Simulation summary

Formula & Case & Method & Remark & Result \\
\hline
GaP (gallium phosphide) & silicon substitutional on gallium adjacent to a silicon substitutional on gallium, defect charge of 0 & r2SCAN meta-GGA & such values missed their lab check, which had only other elements; one k-point can split like atoms by about 0.3 eV & initial-state P 2p core-level binding energy shift relative to the pristine crystal for an atom 1.8 Å from the defect center 0.35 eV; P 2p core-electron binding energy shift ΔCEBE referenced to defect-free bulk (initial-state model, mean of 2 atoms at a distance of 2.6 Å from the defect centre) 0.27 eV; Ga 2p core-electron binding energy shift ΔCEBE referenced to defect-free bulk (initial-state model, mean of 2 atoms at a distance of 3.3 Å from the defect centre) -0.04 eV; P 2p core-electron binding energy shift ΔCEBE referenced to defect-free bulk (initial-state model, mean of 2 atoms at a distance of 3.3 Å from the defect centre) 0.32 eV; initial-state P 2p core-level binding energy shift relative to the pristine crystal for an atom 3.6 Å from the defect center -0.74 eV; initial-state P 2p core-level binding energy shift relative to the pristine crystal for an atom 3.9 Å from the defect center 0.04 eV \\
InP (indium phosphide) & beryllium substitutional on indium adjacent to a phosphorus-on-indium antisite, defect charge of -1 & r2SCAN meta-GGA & such values missed their lab check, which had only other elements; one k-point can split like atoms by about 0.3 eV & initial-state P 2p core-level binding energy shift relative to the pristine crystal for an atom 1.1 Å from the defect center 0.16 eV; initial-state P 2p core-level binding energy shift relative to the pristine crystal for an atom 2.0 Å from the defect center 1.15 eV; P 2p core-electron binding energy shift ΔCEBE referenced to defect-free bulk (initial-state model, mean of 2 atoms at a distance of 3.0 Å from the defect centre) -0.39 eV; P 2p core-electron binding energy shift ΔCEBE referenced to defect-free bulk (initial-state model, mean of 2 atoms at a distance of 3.1 Å from the defect centre) 0.41 eV; In 3d core-electron binding energy shift ΔCEBE referenced to defect-free bulk (initial-state model, mean of 2 atoms at a distance of 3.4 Å from the defect centre) -0.01 eV; In 3d core-electron binding energy shift ΔCEBE referenced to defect-free bulk (initial-state model, mean of 2 atoms at a distance of 3.5 Å from the defect centre) -0.19 eV \\